Simulation summary

r²SCAN gives CsLi2(OH)3 [P2_1/m] a formation energy of -1.58 eV per atom.